| Compound | Space group | System | Functional | Result |
|---|---|---|---|---|
| SnB2S4 (010) surface | P2_1/c, #14 | top layer S, then B | DFT-r2SCAN | outer atoms move out from slab middle (S) -0.18 Å |
| Bi2SnZn (110) surface | I-42d, #122 | top layer Bi, then ZnSn | r²SCAN+rVV10 | outer atoms move out from slab middle (Bi) 0.06 Å |
| Al2BaSi2 (101) surface | I4/mmm, #139 | top layer Si, then Al | DFT-r2SCAN | outer atoms move out from slab middle (Si) -0.07 Å |
| Ti2PbO5 (011) surface | Pmmn, #59 | top layer O, then Pb | DFT-r2SCAN | outer atoms move out from slab middle (O) -0.07 Å |
| UCuKS3 (010) surface | Cmcm, #63 | top layer K, then 2 S | DFT-r2SCAN | outer atoms move out from slab middle (K) -0.41 Å |
| Hf6ScN8 (110) surface | Fm-3m, #225 | top layer a half layer of Hf4N4, then ScHf2N4 | DFT-r2SCAN | outer atoms move out from slab middle (N) -0.01 Å; outer atoms move out from slab middle (Hf) -0.24 Å |
| NiSc3Si3 (20-1) surface | C2/m, #12 | top layer Sc, then ScSi | DFT-r2SCAN | outer atoms move out from slab middle (Sc) -0.20 Å |
| BeCu2GeS4 (101) surface | I-42m, #121 | top layer a half layer of Be, then S | DFT-r2SCAN | outer atoms move out from slab middle (Be) -1.90 Å |
| columbite-type V2ZnO6 (110) surface | - | top layer O, then O and V | DFT-r2SCAN | outer atoms move out from slab middle (O) 0.06 Å |
| Ti3GeN (130) surface | Cmcm, #63 | top layer Ge, then 3 Ti | DFT-r2SCAN | outer atoms move out from slab middle (Ge) 0.15 Å |
| SnLa2S5 (100) surface | Pbam, #55 | top layer S, then S and La | DFT-r2SCAN | outer atoms move out from slab middle (S) -0.08 Å |
| ScAu2 | I4/mmm | (110) surface, ending in ScAu2 over ScAu2 | DFT-r2SCAN | outer atoms move out from slab middle (Sc) -0.01 Å; outer atoms move out from slab middle (Au) -0.03 Å |
| orthorhombic RuB2 (110) surface | - | top layer B, then Ru | DFT-r2SCAN | outer atoms move out from slab middle (B) -0.14 Å |
| Zn2Lu (011) surface | Imma, #74 | top layer Zn, then Lu | DFT-r2SCAN | outer atoms move out from slab middle (Zn) -0.18 Å |
| CaSi2B2O8 | P-1 | (100) surface, ending in O over SiO | DFT-r2SCAN | outer atoms move out from slab middle (O) 0.11 Å |
| rhodochrosite (MnCO3) | - | (10-14) facet, top layer O, then MnCO | r²SCAN+U | outer atoms move out from slab middle (O) -0.07 Å |